Q: What does HSE06 give for TaSi [Pnma, no. 62] (-0.5% [001] uniaxial strain)?
A: The density of states within about 0.2 eV of the Fermi level is 0.406 states/eV per atom, the energy relative to the unstrained cell is 0.446 meV/atom and the uniaxial stress, positive in tension is -1.849 GPa.

Q: What does PBEsol give for Mg$_6$GaAl [P4/mmm, no. 123] (remark: doubtful: the k-mesh, or the interpolation on it, may be too coarse)?
A: The density of states within about 0.2 eV of the Fermi level is 0.395 states/eV per atom.

Task: estimate the r2SCAN+SOC result for Au$_2$In$_2$BiSb [P$\bar{4}$m2, no. 115] (under biaxial strain of +3% in the (001) plane).
Answer: density of states within about 0.2 eV of the Fermi level 0.383 states/eV per atom and mean in-plane stress, positive in tension 2.504 GPa

Q: What does HISS give for D022 VAl3 [I4/mmm]?
A: The density of states within about 0.2 eV of the Fermi level is 0.126 states/eV per atom.

Task: estimate the HSE06 result for VTaMoRu [P4mm].
Answer: density of states within about 0.2 eV of the Fermi level 0.247 states/eV per atom and mean Fermi velocity 4.594 10⁵ m/s

Q: What does mBEEF give for CoPt8 [I4/mmm] (at 15 GPa)?
A: The density of states within about 0.2 eV of the Fermi level is 0.991 states/eV per atom, the spin polarisation near the Fermi level is -15.84 % and the largest spin moment on one atom is 2.281 μB.

Task: estimate the HSE06 result for Ag$_2$LaCu [F$\bar{4}$3m, no. 216].
Answer: density of states within about 0.2 eV of the Fermi level 0.503 states/eV per atom and mean Fermi velocity 5.527 10⁵ m/s

Q: What does optB86b-vdW give for BaNiCu$_2$ [R$\bar{3}$m, no. 166]?
A: The density of states within about 0.2 eV of the Fermi level is 0.556 states/eV per atom and the mean Fermi velocity is 4.464 10⁵ m/s.

Q: What does SCAN give for SrAu$_2$Cd [R$\bar{3}$m, no. 166] (same cell size and shape as SrAu$_2$In)?
A: The density of states within about 0.2 eV of the Fermi level is 0.378 states/eV per atom and the mean Fermi velocity is 8.621 10⁵ m/s.

Task: estimate the HISS result for V$_2$MoCr [Fm$\bar{3}$m, no. 225] (+1.5% [110] uniaxial strain, lateral dimensions fixed).
Answer: density of states within about 0.2 eV of the Fermi level 0.666 states/eV per atom, mean Fermi velocity 6.176 10⁵ m/s, energy relative to the unstrained cell 17.64 meV/atom and uniaxial stress, positive in tension 1.483 GPa

Q: What does HISS+SOC give for La4PAsSb2 [P2/m] (+1% uniaxial strain along [001])?
A: The density of states within about 0.2 eV of the Fermi level is 0.051 states/eV per atom, the energy relative to the unstrained cell is 0.897 meV/atom and the uniaxial stress, positive in tension is 0.904 GPa.

Q: What does AM05 give for Nb$_5$Cr [Cmmm, no. 65]?
A: The density of states within about 0.2 eV of the Fermi level is 1.255 states/eV per atom.

Task: estimate the LDA result for ZrNi$_6$Al [P4/mmm, no. 123].
Answer: density of states within about 0.2 eV of the Fermi level 0.756 states/eV per atom

Q: What does LDA (VWN) give for MgIr$_2$Ga [P4/mmm, no. 123] (under biaxial strain of +1.5% in the (100) plane)?
A: The density of states within about 0.2 eV of the Fermi level is 0.311 states/eV per atom and the mean Fermi velocity is 7.962 10⁵ m/s.

Q: What does AM05 give for WPd$_3$ [I4/mmm, no. 139]?
A: The density of states within about 0.2 eV of the Fermi level is 0.649 states/eV per atom and the mean Fermi velocity is 3.920 10⁵ m/s.

Task: estimate the PBEsol result for NiAl2 [Cmcm].
Answer: density of states within about 0.2 eV of the Fermi level 0.421 states/eV per atom, Drude plasma energy (mean over directions) 5.893 eV and resistivity times mean free path, ρλ (mean over directions) 9.779 10⁻¹⁶ Ω m²

Task: estimate the PBEsol result for Sr$_3$PdAs$_4$ [Immm, no. 71] (under biaxial strain of -1.2% in the (001) plane).
Answer: density of states within about 0.2 eV of the Fermi level 0.307 states/eV per atom, energy relative to the unstrained cell 2.170 meV/atom and mean in-plane stress, positive in tension -1.084 GPa

Q: What does r2SCAN give for Lu$_3$ZrO [Pm$\bar{3}$m, no. 221]?
A: The density of states within about 0.2 eV of the Fermi level is 1.275 states/eV per atom, the shear modulus (Hill average) is 36.39 GPa, the Young's modulus (Hill average) is 95.43 GPa, the elastic constant C11 is 106.7 GPa, the elastic constant C12 is 72.94 GPa and the elastic constant C44 is 60.46 GPa.

Task: estimate the PBEsol result for WFe$_2$ [Fd$\bar{3}$m, no. 227].
Answer: density of states within about 0.2 eV of the Fermi level 1.298 states/eV per atom, spin polarisation near the Fermi level 14.46 % and largest spin moment on one atom 1.034 μB

Task: estimate the BEEF-vdW result for Zr$_2$Mo [P$\bar{3}$m1, no. 164].
Answer: density of states within about 0.2 eV of the Fermi level 1.324 states/eV per atom

Task: estimate the PBEsol result for YAu$_3$P [P4mm, no. 99].
Answer: density of states within about 0.2 eV of the Fermi level 0.348 states/eV per atom, shear modulus (Hill average) 24.93 GPa, Young's modulus (Hill average) 70.26 GPa, elastic constant C11 170.8 GPa, elastic constant C12 101.5 GPa and elastic constant C13 118.0 GPa

Q: What does r2SCAN+SOC give for AgAuSn$_8$ [C222, no. 21] (under biaxial strain of +1% in the (100) plane)?
A: The density of states within about 0.2 eV of the Fermi level is 0.426 states/eV per atom and the mean in-plane stress, positive in tension is 0.896 GPa.

Q: What does BLYP give for TiPdNiGa [F$\bar{4}$3m, no. 216] (same cell size and shape as TiPdNiAl)?
A: The density of states within about 0.2 eV of the Fermi level is 0.847 states/eV per atom, the mean Fermi velocity is 2.851 10⁵ m/s and the largest spin moment on one atom is 0.000 μB.

Task: estimate the r2SCAN result for CeFeGe$_3$ [I4mm, no. 107] (+1% [001] uniaxial strain) (remark: doubtful: the average over energy may be far from the value at the Fermi level itself, and can even change the other way).
Answer: density of states within about 0.2 eV of the Fermi level 0.856 states/eV per atom